SnAl<sub>2</sub>S (space group I-42d) by LDA → electron effective mass m* 0.29 mₑ
half-Heusler SnIrNb by LDA → electron effective mass m* 0.21 mₑ
YLiK<sub>2</sub>I<sub>6</sub> (space group R3) by PBEsol (remark: doubtful) → electron effective mass m* 1.79 mₑ
ZnCu<sub>2</sub>I<sub>2</sub>Cl<sub>2</sub> (space group Cmm2) by GFN1-xTB (tight binding) → electron effective mass m* 0.29 mₑ
MgZn4S5 (space group I-4) by LDA → electron effective mass m* 0.18 mₑ
Ca<sub>4</sub>AsPF<sub>2</sub> (space group Pmm2) by PBEsol → electron effective mass m* 0.28 mₑ
MgCaSe<sub>2</sub> (space group C2/m) by r²SCAN → electron effective mass m* 0.26 mₑ
CuCsSi<sub>2</sub> (space group P4<sub>2</sub>/mmc) by mTASK → electron effective mass m* 0.40 mₑ
Li<sub>4</sub>Cs<sub>4</sub>Te<sub>3</sub>Se (space group I4mm) by r²SCAN+D3(BJ) (remark: doubtful) → electron effective mass m* 0.73 mₑ
AlGa<sub>7</sub>Se<sub>8</sub> (space group P3m1) by HSE06+D3(BJ) → electron effective mass m* 0.43 mₑ
TaSr<sub>3</sub>N<sub>3</sub> (space group Cmcm) by PBEsol → electron effective mass m* 0.73 mₑ
NaAlP2Se6 (space group C2) by LDA → electron effective mass m* 0.26 mₑ
Cs<sub>2</sub>RbTeF (space group P4/mmm) by HLE17 → electron effective mass m* 0.37 mₑ
Ca<sub>3</sub>Al<sub>2</sub>GaSi<sub>2</sub>NbO<sub>14</sub> (space group C2) by r²SCAN+D3(BJ) (remark: doubtful) → electron effective mass m* 2.43 mₑ
InScY<sub>2</sub>N<sub>4</sub> (space group P4mm) by PBEsol → electron effective mass m* 0.21 mₑ
Li<sub>2</sub>K<sub>3</sub>I<sub>5</sub> (space group Imm2) by r²SCAN → electron effective mass m* 0.35 mₑ
Rb2P3N3 (space group Fmmm) by OFR2 → electron effective mass m* 0.27 mₑ
LiRbO (space group F-43m) by PBEsol → electron effective mass m* 0.40 mₑ
Hg2MnZnS2Se2 (space group P1, No. 1) by PBEsol → electron effective mass m* 0.08 mₑ
SnCdPb<sub>2</sub>S<sub>4</sub> (space group R3m) by r²SCAN (remark: doubtful) → electron effective mass m* 0.29 mₑ
AlIn3Ge2S2 (space group C2) by LDA (remark: doubtful: the gap is so narrow that the bands may be inverted) → electron effective mass m* 0.03 mₑ
B<sub>2</sub>NP (space group P-4m2) by TASK → electron effective mass m* 0.29 mₑ
Ga<sub>2</sub>SiTe (space group I-42d) by GLLB-SC (remark: doubtful) → electron effective mass m* 0.17 mₑ
ZnMg<sub>2</sub>C<sub>3</sub>N<sub>6</sub> (space group C2/m) by LDA → electron effective mass m* 0.93 mₑ
Na<sub>2</sub>HOCl (space group P2<sub>1</sub>/m) by r²SCAN → electron effective mass m* 0.44 mₑ
Sn<sub>2</sub>Ba<sub>4</sub>SeS<sub>7</sub> (space group P1) by PBEsol+D3(BJ) → electron effective mass m* 0.43 mₑ
ZnAgLiSiSe<sub>3</sub>Te (space group P1) by PBEsol → electron effective mass m* 0.16 mₑ
AlAgSeTe (space group Cc) by PBEsol → electron effective mass m* 0.11 mₑ
ZnBeGeTe<sub>4</sub> (space group I-4) by r²SCAN → electron effective mass m* 0.29 mₑ
LiNbO3-type MgTiO3 (space group R3c) by PBEsol → electron effective mass m* 1.81 mₑ
CdBaO<sub>2</sub> (space group P3<sub>1</sub>21) by r²SCAN → electron effective mass m* 0.42 mₑ
strontium hexafluorotitanate (space group Fm-3m) by PBEsol (remark: doubtful) → electron effective mass m* 4.87 mₑ